| crystal | symmetry | case | theory | remark | result |
|---|---|---|---|---|---|
| clean GaN(11-20) | - | neutral In atom on Ga's site, 1.14 nm² cell | r²SCAN+rVV10 | - | Bader charge of the In atom (in the top atomic layer) 1.50 e; Bader charge of the In atom (in the second atomic layer) 1.57 e; Bader charge of the In atom (in the third atomic layer) 1.57 e; Bader charge of the In atom (in the fourth atomic layer) 1.58 e; Bader charge of the In atom (in the fifth atomic layer) 1.58 e |
| reaction of OH⁻ with Ge(GeH3)3-H (a germanium cluster model) in water that breaks the Ge–H bond | - | 3 further explicit waters, etchant at 1 mol/L, direct path with no adduct | ωB97M-V/SMD//B3LYP-D4 | this method missed its lab check; no saddle was found, so a constrained structure stands in for it | Gibbs energy at 25 °C of transition state 1 (Ge–O formation with Ge–H scission) with respect to the infinitely separated reactants 128.1 kJ/mol |
| gas-phase reaction [Hf(OH)4]2 → 2 Hf(OH)4 | - | - | ωB97M(2)//PBE0-D3(BJ) | not checked against measurements | dissociation enthalpy ΔH at 298 K 155.4 kJ/mol |
| non-crystalline Ga-Zn oxide of metal composition Ga:Zn = 1:2 | - | Zn atom (bonded to 4 O; 3.14 Å from the defect) at an O vacancy (charge 0; the missing O was bonded to 1 Ga and 3 Zn; nearest metals Zn at 1.5 Å, Ga at 1.7 Å, Zn at 2.0 Å, Zn at 3.1 Å and Zn at 3.2 Å) | r2SCAN meta-GGA | not checked against measurements; a learned potential made the glass; with the core hole its sign may differ | Zn 1s binding energy shift in the initial-state approximation, relative to the Zn mean in the pristine film 0.23 eV; defect-induced initial-state shift in the Zn 1s binding energy of the same atom -0.03 eV |
| amorphous phase of In-Ga-Zn-O with 1:2:1 cation stoichiometry | - | O atom (bonded to 3 Ga; 2.92 Å from the defect) at an O vacancy (charge 0; the missing O was bonded to 3 Ga; nearest metals Ga at 1.6 Å, Ga at 1.8 Å, Ga at 2.4 Å, Zn at 2.7 Å and Ga at 3.5 Å) | r2SCAN meta-GGA | not checked against measurements; a learned potential made the glass; with the core hole its sign may differ | O 1s binding energy shift in the initial-state approximation, relative to the O mean in the pristine film 0.08 eV; defect-induced initial-state shift in the O 1s binding energy of the same atom 0.21 eV |
| c-silicon | - | H–Au complex (H_i–Au_Si), net spin 1 μB at charge +1 and 2 μB at charge 0 | HSE06 hybrid DFT | the spin is unsure; such energies were too low in their lab check | E_em for electron capture at q = +1 (vertical, if radiative) 0.82 eV; vertical electron photoionization energy of the defect in charge state 0 1.00 eV; E_em^vert (h⁺ capture, initial q = 0) 0.14 eV; optical ionization energy (vertical) for hole detrapping from charge +1 0.32 eV |
| gaseous 1,3,5-C6H3F3 | - | name: 1,3,5-trifluorobenzene | PBE0-D3(BJ)//ωB97X-D3(BJ) | - | IE_v 9.70 eV; adiabatic IP 9.36 eV |
| hafnium silicate | I4_1/amd, tetragonal | substitutional B impurity at the Si site (B_Si), charge 0, spin 1/2, about Cs symmetry, nucleus: Si with 4 O at 1.62 to 1.63 Å, 3.2 Å from the atom with the most spin | DD-PBE0 on HSE06 geometries | - | integrated spin magnetization in the atom's Voronoi volume 0.000 electrons |
| single Al_Si defect 3.1 Å beneath the Si-terminated PtSi(011) surface | - | axes b < a < c | rev-vdW-DF2 | this method missed its lab check on pure metals | Al-for-Si substitution energy vs. solid aluminum and silicon -0.90 eV; energy of the impurity at this site relative to the same kind of site 5.1 Å deep (negative means more stable here) -0.05 eV |
| bare Mo(110) | - | reaction MoO2Cl2 → MoO2Cl* + Cl* at a full inhibitor layer of butanal (bound by butanal → C4H7O* + ½ H2; 5.9 per nm²), less one molecule per cell,, 1.54 nm² cell, gas at 10 Pa | transition-state theory on r²SCAN+rVV10 | not checked against measurements; from a constrained structure, not a true saddle; the adsorbed precursor is ionized, so this holds only at about one per cell; the product can fall back, so it assumes a further step that takes 1 s; the top may be a constrained point on the way into the layer; with estimated vibrations | log10 of net reaction events per site per second at 250 °C, disregarding competing reactions -3.2; log10 of net reaction events per site per second at 400 °C, disregarding competing reactions -5.7; log10 of net reaction events per site per second at 550 °C, disregarding competing reactions -7.2 |
| nickel monoaluminide | Pm-3m, cubic | freestanding (110) thin film (t = 3.04 nm), 15 atomic layers, with 8.6 N atoms/nm² adsorbed in an ordered layer on the top face, 300 K, current along [001], by projection on atomic spheres | r2SCAN meta-GGA | the adsorbed layer is unstable against desorbing as molecules | proportion of the total ballistic conductance G_bal in the nitrogen adlayer 2.5 %; layer-resolved ballistic conductance fraction (layer 1 from the top, mixed Al–Ni plane) 6.7 %; layer-resolved ballistic conductance fraction (layer 2 from the top, mixed Al–Ni plane) 6.0 %; layer-resolved ballistic conductance fraction (layer 3 from the top, mixed Al–Ni plane) 5.8 %; layer-resolved ballistic conductance fraction (layer 4 from the top, mixed Al–Ni plane) 6.0 %; layer-resolved ballistic conductance fraction (layer 5 from the top, mixed Al–Ni plane) 6.3 % |
| amorphous Al2O3 surface with an OH density of 7.2 nm⁻² | - | reaction [C6H5S]* + Mo(CO)6 → [C6H5S]Mo(CO)5* + CO at a full inhibitor layer of benzenethiol (bound by PhSH + OH* → C6H5S* + H2O; 2.7 per nm²), 1.11 nm² cell | optB88-vdW//r²SCAN+rVV10 | not checked against measurements; from a constrained structure, not a true saddle; one patch of a glass that a learned potential made; the slab has a lower form | ΔE‡ relative to the separated reactants 0.23 eV; surface reaction barrier starting from the adsorbed state 1.30 eV |